Mo(C₆H₆)(CO)₂* fragmentation step giving Mo(C₆H₆)(CO)* + CO* on an Mo(110) slab; harmonic transition-state theory on RPBE//rev-vdW-DF2 (remark: the saddle has no imaginary mode on a rigid slab; the barrier may be too low, as DFT didn't follow the whole path); base-10 logarithm of the forward reaction rate constant in s⁻¹ at 200 °C 6.9; base-10 logarithm of the forward reaction rate constant in s⁻¹ at 300 °C 8.0; base-10 logarithm of the forward reaction rate constant in s⁻¹ at 400 °C 8.7
the reaction cyclo[CH2CH2CHCHCH2CHCHCH]* + O* → cyclo[CH2CHCHCH2CHCHCHCH]* + OH* on Cu(111); harmonic transition-state theory on optB88-vdW//rev-vdW-DF2 (remark: the same calculation in rev-vdW-DF2 missed its lab check on barriers); log10 of the forward rate constant in site⁻¹ s⁻¹ at 200 °C and unit coverages 8.2; log10 of the forward rate constant in site⁻¹ s⁻¹ at 300 °C and unit coverages 9.1; log10 of the forward rate constant in site⁻¹ s⁻¹ at 400 °C and unit coverages 9.6; log10(k_rev/s⁻¹) at 300 °C, per site at unit coverages 7.3
H-transfer step from adsorbed IrH(CO)₃ to the Ir(111) surface, IrH(CO)₃* → Ir(CO)₃* + H*; harmonic transition-state theory on RPBE//rev-vdW-DF2; base-10 logarithm of the forward reaction rate constant in s⁻¹ at 200 °C 12.3; base-10 logarithm of the forward reaction rate constant in s⁻¹ at 300 °C 12.5; base-10 logarithm of the forward reaction rate constant in s⁻¹ at 400 °C 12.7; log10(k_rev/s⁻¹) at 300 °C, per site at unit coverages 10.8
reaction H2* → 2 H* on Ru(0001) precovered with 1.3 PhEt per nm², 1.59 nm² cell, PhEt: ethylbenzene; harmonic transition-state theory on rev-vdW-DF2 (remark: this method missed its lab check on clean surfaces' barriers); base-10 logarithm of the forward reaction rate constant in s⁻¹ at 200 °C 13.0; base-10 logarithm of the forward reaction rate constant in s⁻¹ at 300 °C 13.1; base-10 logarithm of the forward reaction rate constant in s⁻¹ at 400 °C 13.1; log10(k_rev/s⁻¹) at 300 °C, per site at unit coverages 7.8; decadic logarithm of the reactive sticking coefficient at 300 °C in the absence of blocking by the layer 0.0
reaction Mo(NH2)(Cp)* → Mo(NH2)* + (Cp)* on Mo/N-terminated β-Mo2N(001); harmonic transition-state theory on rev-vdW-DF2 (remark: this method missed its lab check on barriers; DFT didn't follow the whole path); base-10 logarithm of the forward reaction rate constant in s⁻¹ at 200 °C -1.9; base-10 logarithm of the forward reaction rate constant in s⁻¹ at 300 °C 0.8; base-10 logarithm of the forward reaction rate constant in s⁻¹ at 400 °C 2.6; log10(k_rev/s⁻¹) at 300 °C, per site at unit coverages 7.7
H-transfer step from adsorbed CH₃CH₂CH₃ to the Co(0001) surface, CH₃CH₂CH₃* → CH₃CH₂CH₂* + H*; harmonic transition-state theory on optB88-vdW//rev-vdW-DF2 (remark: the same calculation in rev-vdW-DF2 missed its lab check on barriers); base-10 logarithm of the forward reaction rate constant in s⁻¹ at 200 °C 3.2; base-10 logarithm of the forward reaction rate constant in s⁻¹ at 300 °C 4.7; base-10 logarithm of the forward reaction rate constant in s⁻¹ at 400 °C 5.8; log10(k_rev/s⁻¹) at 300 °C, per site at unit coverages 6.6; reactive sticking coefficient at 300 °C (log10) -6.8
reaction Al(iPr-amd)I2* → AlI2* + iPr-amd* on Al-terminated θ-CuAl2(001), iPr-amd: N,N'-diisopropylacetamidinate; harmonic transition-state theory on r2SCAN+rVV10//rev-vdW-DF2 (remark: the same calculation in rev-vdW-DF2 missed its lab check on barriers; the saddle has no imaginary mode on a rigid slab; the surface itself rearranges; further bonds break past the saddle); base-10 logarithm of the forward reaction rate constant in s⁻¹ at 200 °C -2.8; base-10 logarithm of the forward reaction rate constant in s⁻¹ at 300 °C 0.1; base-10 logarithm of the forward reaction rate constant in s⁻¹ at 400 °C 2.1; log10(k_rev/s⁻¹) at 300 °C, per site at unit coverages -3.3; reactive sticking coefficient at 300 °C (log10) -8.7
N(CH₃)₂_ads + H₂O_ads → HN(CH₃)₂_ads + OH_ads over W(110); harmonic transition-state theory on optB88-vdW//rev-vdW-DF2 (remark: the same calculation in rev-vdW-DF2 missed its lab check on barriers); log10 of the forward rate constant in site⁻¹ s⁻¹ at 200 °C and unit coverages 8.2; log10 of the forward rate constant in site⁻¹ s⁻¹ at 300 °C and unit coverages 9.0; log10 of the forward rate constant in site⁻¹ s⁻¹ at 400 °C and unit coverages 9.5; log10(k_rev/s⁻¹) at 300 °C, per site at unit coverages 4.9
splitting of adsorbed cyclo[CH(SiI₂)CHCHCHCH] into surface-bound Cp and SiI₂ fragments on the PtSi(011) slab terminated by silicon (cell edges b < a < c); harmonic transition-state theory on RPBE//rev-vdW-DF2; base-10 logarithm of the forward reaction rate constant in s⁻¹ at 200 °C 1.5; base-10 logarithm of the forward reaction rate constant in s⁻¹ at 300 °C 3.6; base-10 logarithm of the forward reaction rate constant in s⁻¹ at 400 °C 5.1; log10(k_rev/s⁻¹) at 300 °C, per site at unit coverages 4.4
the reaction Ta(CH3O)3(NH2)* → Ta(CH3O)3(NH)* + H* on N-terminated ε-TaN(10-11); harmonic transition-state theory on r2SCAN+rVV10//rev-vdW-DF2 (remark: the same calculation in rev-vdW-DF2 missed its lab check on barriers; a stray imaginary mode, so a lower structure may lie near); base-10 logarithm of the forward reaction rate constant in s⁻¹ at 200 °C 3.4; base-10 logarithm of the forward reaction rate constant in s⁻¹ at 300 °C 5.2; base-10 logarithm of the forward reaction rate constant in s⁻¹ at 400 °C 6.5; log10(k_rev/s⁻¹) at 300 °C, per site at unit coverages -3.5
RhCl(CO)₂_ads + AlH₃_ads → AlH₃Cl_ads + Rh(CO)₂_ads over Rh(111); harmonic transition-state theory on rev-vdW-DF2 (remark: this method missed its lab check on barriers); log10 of the forward rate constant in site⁻¹ s⁻¹ at 200 °C and unit coverages 6.4; log10 of the forward rate constant in site⁻¹ s⁻¹ at 300 °C and unit coverages 7.3; log10 of the forward rate constant in site⁻¹ s⁻¹ at 400 °C and unit coverages 8.0; log10(k_rev/s⁻¹) at 300 °C, per site at unit coverages 0.0
the reaction CH2NH2* → CH2NH* + H* on Si-terminated ZrSi2(021) (axes c < a < b); harmonic transition-state theory on rev-vdW-DF2 (remark: this method missed its lab check on barriers); base-10 logarithm of the forward reaction rate constant in s⁻¹ at 200 °C 1.5; base-10 logarithm of the forward reaction rate constant in s⁻¹ at 300 °C 3.5; base-10 logarithm of the forward reaction rate constant in s⁻¹ at 400 °C 5.0; log10(k_rev/s⁻¹) at 300 °C, per site at unit coverages 3.2
cyclo[CH(SiH₃)CHCHCHCH](ads) → cyclo[CH(SiH₂)CHCHCHCH](ads) + H(ads) over Si-terminated CoSi₂ (111); harmonic transition-state theory on rev-vdW-DF2 (remark: this method missed its lab check on barriers; DFT didn't follow the whole path); base-10 logarithm of the forward reaction rate constant in s⁻¹ at 200 °C 5.8; base-10 logarithm of the forward reaction rate constant in s⁻¹ at 300 °C 7.0; base-10 logarithm of the forward reaction rate constant in s⁻¹ at 400 °C 7.9; log10(k_rev/s⁻¹) at 300 °C, per site at unit coverages 0.2; reactive sticking coefficient at 300 °C (log10) -4.7
the reaction HCO* → CO* + H* on Si-terminated Mo3Si(110); harmonic transition-state theory on RPBE//rev-vdW-DF2 (remark: the saddle is mainly another motion than the bond's breaking); base-10 logarithm of the forward reaction rate constant in s⁻¹ at 200 °C 11.4; base-10 logarithm of the forward reaction rate constant in s⁻¹ at 300 °C 11.9; base-10 logarithm of the forward reaction rate constant in s⁻¹ at 400 °C 12.2; log10(k_rev/s⁻¹) at 300 °C, per site at unit coverages 4.3
the reaction Nb(CH3NCH2)(N(CH3)2)4* → Nb(N(CH3)2)4* + CH3NCH2* on Si-terminated NbSi2(10-12); harmonic transition-state theory on rev-vdW-DF2 (remark: this method missed its lab check on barriers; the barrier may be far too high, as the path may not begin at the reactant's lowest pose); base-10 logarithm of the forward reaction rate constant in s⁻¹ at 200 °C 5.3; base-10 logarithm of the forward reaction rate constant in s⁻¹ at 300 °C 6.7; base-10 logarithm of the forward reaction rate constant in s⁻¹ at 400 °C 7.6; log10(k_rev/s⁻¹) at 300 °C, per site at unit coverages -4.4
Si₂H₆(ads) → SiH₃SiH₂(ads) + H(ads) on tetragonal MoSi₂(110) (Mo/Si termination); harmonic transition-state theory on rev-vdW-DF2 (remark: this method missed its lab check on barriers; an adsorbate has partly split; it probably has a faster way to split); base-10 logarithm of the forward reaction rate constant in s⁻¹ at 200 °C 4.7; base-10 logarithm of the forward reaction rate constant in s⁻¹ at 300 °C 6.2; base-10 logarithm of the forward reaction rate constant in s⁻¹ at 400 °C 7.3; log10(k_rev/s⁻¹) at 300 °C, per site at unit coverages 2.8